Relaxed structures from a DFT study of the aqueous oxidation of the Ge-H bond of GeH3-H by H2O2 with HCl; 3 further explicit waters, its parts already together, one-step oxidation

They can include metastable forms and fragments. Learned potentials proposed many of the starting structures.

The reactants' complex (1 Cl, 1 Ge, 13 H and 5 O atoms, singlet), relaxed in B3LYP-D4 in a continuum of water:
20
pbc="F F F"
Ge 1.531 2.865 0.188
H 2.087 4.296 0.106
O -1.699 0.907 -0.387
O -2.464 0.219 0.614
Cl -0.778 -1.911 2.086
O 1.711 -1.028 0.407
O 0.025 -0.775 -1.486
O -1.087 -2.989 -0.859
H 1.449 2.251 -1.219
H 0.121 2.906 0.81
H 2.445 2.003 1.077
H -1.256 1.627 0.106
H -1.824 -0.431 1.02
H 2.107 -0.202 0.73
H 1.038 -1.281 1.087
H 0.79 -0.806 -0.79
H -0.456 -1.68 -1.358
H -0.62 -0.088 -1.129
H -2.019 -3.072 -1.118
H -1.1 -2.81 0.113

The products' complex (1 Cl, 1 Ge, 13 H and 5 O atoms, singlet), relaxed in B3LYP-D4 in a continuum of water:
20
pbc="F F F"
Ge 1.597 1.728 -1.481
H 1.558 -0.436 -0.446
O -0.049 -1.998 2.099
O 1.746 0.485 -0.132
Cl 0.876 -2.428 -0.854
O -2.088 1.028 0.499
O -1.762 -0.815 -1.45
O 0.077 0.563 1.773
H 2.674 1.385 -2.519
H 0.176 1.625 -2.054
H 1.856 3.052 -0.756
H 0.602 -2.364 2.718
H 0.269 -2.261 1.199
H -2.485 -1.46 -1.483
H -2.012 0.373 -0.247
H -2.08 1.903 0.079
H 0.794 0.602 1.021
H -0.952 -1.35 -1.272
H -0.812 0.798 1.302
H 0.016 -0.43 2.005

The reactants' complex (1 Cl, 1 Ge, 13 H and 5 O atoms, singlet), relaxed in B3LYP-D4 in a continuum of water:
20
pbc="F F F"
Ge 3.671 0.816 0.213
H 3.199 -0.645 0.294
O 0.411 -1.403 0.418
O -0.952 -1.844 0.499
Cl -2.926 1.385 -0.85
O -2.036 -1.469 -1.676
O 0.186 1.01 -0.607
O -2.254 -0.172 1.763
H 3.677 1.275 -1.256
H 2.716 1.709 1.024
H 5.093 0.929 0.791
H 0.338 -0.465 0.037
H -1.485 -1.132 1.124
H -0.773 1.228 -0.686
H -1.406 -1.424 -2.415
H -1.392 -1.736 -0.5
H -2.377 -0.543 -1.555
H 0.554 1.678 -0.008
H -1.715 0.369 2.363
H -2.529 0.434 1.026

The products' complex (1 Cl, 1 Ge, 13 H and 5 O atoms, singlet), relaxed in B3LYP-D4 in a continuum of water:
20
pbc="F F F"
Ge 2.07 1.621 -0.821
H 0.395 1.344 0.88
O 0.408 1.71 -0.04
O -1.565 0.432 -0.983
Cl 0.051 0.325 2.734
O 1.017 -1.979 0.813
O -2.731 0.176 1.312
O -0.562 -1.882 -1.384
H 2.542 0.161 -0.759
H 1.803 2.104 -2.25
H 2.984 2.564 -0.026
H -0.747 0.993 -0.671
H -1.183 -0.499 -1.211
H 1.912 -1.712 0.551
H 0.72 -1.269 1.431
H -3.143 -0.69 1.46
H -1.913 0.175 1.87
H -2.115 0.305 -0.131
H 0.004 -1.923 -2.17
H 0.054 -1.956 -0.605
